Simulation summary

compound  system  theory  remark  integrated s spin density within the atom's PAW sphere [electrons]  p-orbital spin population in the atom's PAW sphere [electrons]  d contribution to the atomic spin moment inside the PAW sphere [electrons]
amorphous form of InGaZnO4  In atom (neighbours O at 2.15, 2.17, 2.27 and 2.37 Å; nearest metal Zn at 2.95 Å; 2.23 Å from the defect) with the most spin in its sphere at an O vacancy holding one H (charge 0; as H on metal; the missing O was bonded to 2 In, 1 Ga and 1 Zn; nearest metals Ga at 2.1 Å, In at 2.2 Å, Zn at 2.3 Å, In at 2.3 Å and Zn at 3.3 Å)  HSE06 on r²SCAN geometries  a learned potential made the glass; the structure isn't a minimum in HSE06; it may ionize in a larger cell; this form is never the stable one in HSE06  0.244  0.077  0.002